DFT results

When the Al_{Zr}–Sc_{Zr} center in m-zirconium dioxide (charge -1, spin 1/2, about C1 symmetry, nucleus: Zr with 7 O at 2.05 to 2.30 Å, 4.76 Å from the atom with the most spin) is calculated with DD-PBE0 on HSE06 geometries (remark: this charge is never the stable one; the isotropic part is numerically unsure by about 3 MHz; the isotropic part lacks core polarization), the isotropic ⁹¹Zr hyperfine coupling a is -0.20 MHz.